Calculated properties

compound; symmetry; case; theory; result
CuLiO2; Fd-3m, #227; start: HSE06; G₀W₀@HSE06; "QP energy gap Eg from HSE06-based G0W0 2.68 eV; minimum spin-conserving direct band gap (HSE06+G0W0) 3.05 eV; CBM spin splitting ΔE_CBM (G₀W₀/HSE06) 4.14 eV; VBM exchange splitting ΔEex (G₀W₀/HSE06) 0.05 eV"
Ti5FeO12; F222, #22; start: HSE06; G₀W₀@HSE06; "QP energy gap Eg from HSE06-based G0W0 2.24 eV; CBM spin splitting ΔE_CBM (G₀W₀/HSE06) 0.00 eV; VBM exchange splitting ΔEex (G₀W₀/HSE06) 0.00 eV"
CdCuO2; P2/c, #13; start: HSE06; G₀W₀@HSE06; "QP energy gap Eg from HSE06-based G0W0 1.34 eV; minimum spin-conserving direct band gap (HSE06+G0W0) 1.38 eV; CBM spin splitting ΔE_CBM (G₀W₀/HSE06) 0.04 eV; VBM exchange splitting ΔEex (G₀W₀/HSE06) 0.32 eV"
Cd4CuO5; I4/m, #87; start: HSE06; G₀W₀@HSE06; "QP energy gap Eg from HSE06-based G0W0 1.28 eV; minimum spin-conserving direct band gap (HSE06+G0W0) 1.33 eV; CBM spin splitting ΔE_CBM (G₀W₀/HSE06) 0.00 eV; VBM exchange splitting ΔEex (G₀W₀/HSE06) 0.00 eV"
Fe2Ni3Mg6O12; C2/m, #12; start: HSE06; G₀W₀@HSE06; "QP energy gap Eg from HSE06-based G0W0 4.14 eV; minimum spin-conserving direct band gap (HSE06+G0W0) 4.21 eV; CBM spin splitting ΔE_CBM (G₀W₀/HSE06) 2.05 eV; VBM exchange splitting ΔEex (G₀W₀/HSE06) 0.24 eV"
HgCuO2; P21/c, #14; start: HSE06; G₀W₀@HSE06; "QP energy gap Eg from HSE06-based G0W0 2.91 eV; minimum spin-conserving direct band gap (HSE06+G0W0) 3.02 eV; CBM spin splitting ΔE_CBM (G₀W₀/HSE06) 0.00 eV; VBM exchange splitting ΔEex (G₀W₀/HSE06) 0.00 eV"
CuAs2O6; C2/m, #12; start: HSE06; G₀W₀@HSE06; "QP energy gap Eg from HSE06-based G0W0 5.05 eV; minimum spin-conserving direct band gap (HSE06+G0W0) 5.14 eV; CBM spin splitting ΔE_CBM (G₀W₀/HSE06) 0.00 eV; VBM exchange splitting ΔEex (G₀W₀/HSE06) 0.00 eV"
Ag3MnNO3F6; P1, #1; start: HSE06; G₀W₀@HSE06; "QP energy gap Eg from HSE06-based G0W0 5.06 eV; minimum spin-conserving direct band gap (HSE06+G0W0) 5.07 eV; CBM spin splitting ΔE_CBM (G₀W₀/HSE06) 0.30 eV; VBM exchange splitting ΔEex (G₀W₀/HSE06) 0.00 eV"